Simulation summary

Q: What does r2SCAN+rVV10 give for cubic Ca(111) deposited on cubic CoSi2(111)?
A: The work per unit area to separate the interface into two free surfaces is 2.88 J/m2, the closest atomic contact across the interface is 2.89 angstrom and the work function difference (Ca minus CoSi2) is -2.07 eV.

Q: What does r2SCAN+rVV10 with HSE06 band edges give for P-421m BaS3(101) on Fd-3m Si(111)?
A: The VBO (BaS3 relative to Si) is -0.271 eV and the CBO (BaS3 relative to Si) is 1.07 eV.